DFT results

- RhAuCuZn in F-43m, (110) face, 6.4 Å film: r2SCAN meta-GGA density of states within about 0.2 eV of the Fermi energy 0.445 states/eV per atom
- Fe3Pt2Ni in P4/mmm, (110) face, 11.2 Å film: HISS density of states within about 0.2 eV of the Fermi energy 0.259 states/eV per atom, spin polarization near E_F -10.64 %, largest atomic spin magnetic moment 3.585 μ_B
- ScNi in Pm-3m, (110) face, 13.3 Å film: r2SCAN meta-GGA density of states within about 0.2 eV of the Fermi energy 0.699 states/eV per atom
- MgAgCu2 in I4/mmm, (100) surface, 7.7 Å film: r²SCAN+SOC (remark: doubtful) density of states within about 0.2 eV of the Fermi energy 0.294 states/eV per atom
- AuIn8 in I4/mmm, (101) face, 8.2 Å film: HSE06 hybrid DFT (remark: doubtful) density of states within about 0.2 eV of the Fermi energy 0.297 states/eV per atom
- MnCo8 in I4/mmm, (001) face, 6.9 Å film: DFT (PBEsol) density of states within about 0.2 eV of the Fermi energy 1.199 states/eV per atom, largest atomic spin magnetic moment 3.669 μ_B
- Ti4In2C in I4_1/amd, (001) face, 19.1 Å film: DFT (PBEsol) density of states within about 0.2 eV of the Fermi energy 0.958 states/eV per atom
- HfPtSi2 in Pmn2_1: r2SCAN meta-GGA density of states within about 0.2 eV of the Fermi energy 0.256 states/eV per atom
- Hf3Pd5 in P4/mmm, (110) face, 7.2 Å film: r²SCAN+D3(BJ)-ATM (remark: doubtful) density of states within about 0.2 eV of the Fermi energy 0.527 states/eV per atom
- Cd2SeTe in P4/nmm: HSE06 hybrid DFT density of states within about 0.2 eV of the Fermi energy 0.129 states/eV per atom
- Hf2Ru6C in Fm-3m, (111) face, 9.1 Å film: DFT (PBEsol) density of states within about 0.2 eV of the Fermi energy 1.181 states/eV per atom
- PdNiSn2 in P-3m1, (10-10) surface, 13.9 Å film: BEEF-vdW density of states within about 0.2 eV of the Fermi energy 0.537 states/eV per atom